First-principles data

With PBEsol, we obtain for intermetallic Co₂AuSn (space group Pmmm) (in-plane biaxial strain of +1%, (100)-oriented, i.e. {110} in the tetragonal setting) an a-axis lattice constant of 3.556 Å, a unit-cell parameter b of 3.957 Å and a c-axis length of 4.033 Å.
Calculations on the (110) facet of lithium gallate (space group I4̄2d) (t_film = 6.3 Å) with PBEsol yield an electron affinity χ of 3.62 eV.
With r²SCAN, we obtain for tungsten substituting for silicon (W_Si) in pyrite-type SiN₂ (1-in-16 replacement) (remark: doubtful) a maximum spin magnetic moment on a single atom of 1.073 Bohr magnetons.
With r²SCAN, we obtain for HfZr₂NbN₄ (hafnium zirconium niobium nitride) (space group R3̄m) an a-axis lattice constant of 3.206 Å, a c-axis length of 31.25 Å, a volumetric mass density of 9.130 g/cc, a ⟨dNN⟩ of 2.247 Å and a shortest interatomic contact of 2.237 Å.